{"compound": "Cs4K2SbP", "space_group": "P-6m2", "system": "+2% uniaxial strain along [0001]", "method": "HSE06 hybrid DFT", "electron effective mass m* [m_0]": 0.20}
{"compound": "ordered Si0.5Ge0.5", "space_group": "P-6m2", "system": "(10-10) biaxial strain, ε_∥ = +1.5%, ε_⊥ = 0", "method": "r2SCAN meta-GGA", "electron effective mass m* [m_0]": 0.34}
{"compound": "sulvanite Cu3VS4", "method": "revTPSS", "electron effective mass m* [m_0]": 1.79}
{"compound": "Ba5BiAsO2", "space_group": "Cm", "method": "DFT (PBEsol)", "electron effective mass m* [m_0]": 0.72}
{"compound": "alpha-oxygen", "system": "3 GPa", "method": "mBJ", "electron effective mass m* [m_0]": 2.22}
{"compound": "MgBi2O4", "space_group": "C2/m", "system": "1.5 GPa", "method": "r2SCAN meta-GGA", "electron effective mass m* [m_0]": 0.69}
{"compound": "TiSHCl", "space_group": "R3m", "system": "(0001) biaxial strain, ε_∥ = +1.6%, ε_⊥ = 0", "method": "DFT-LDA", "electron effective mass m* [m_0]": 1.38}
{"compound": "CsTlSe", "space_group": "P4/nmm", "method": "DFT-LDA", "remark": "doubtful", "electron effective mass m* [m_0]": 0.43}